First-principles data

optB88-vdW//rev-vdW-DF2 gives the reaction Ir(cod)(Cp)* + O* → Ir(cyclo[CCHCHCHCH])(cod)* + OH* on Ir(211) (cod: 1,5-cyclooctadiene) (remark: the same calculation in rev-vdW-DF2 missed its lab check) an activation barrier from the separately adsorbed reactants of 1.40 eV.
r2SCAN gives interstitial K in alpha-quartz SiO2 in P3221 (charge +1, atom: O with 2 Si at 1.64 Å and 1 K at 2.58 Å, 2.6 Å from the defect) a Bader charge of O (ground state) of -1.62 e and a change in the Bader charge of O (from the perfect crystal) of 0.00 e.